* C-type scandium(III) oxide, (H_i + Al_Sc) complex, q = +1, Sc site (6 × O, 2.12 Å): DFT-r2SCAN (remark: such values missed their lab check, which had only other elements) initial-state Sc 2p binding-energy shift from the perfect crystal (one atom 4.0 Å from the defect's centre) 0.18 eV